Calculated properties

According to r2SCAN on r2SCAN+rVV10 geometries, a surface Mo atom (bonded to 10 Mo, and to C of the adsorbate; 0.1 Å above the adsorbate-free surface's top heavy atom) beside intact adsorbed MeCHO on bare Mo(110) slab (surface coverage 0.89 nm⁻²) has an atoms-in-molecules (AIM) charge on Mo in the ground state of 0.16 e and a Mo Bader charge (core-hole state, incl. hole charge) of -0.27 e.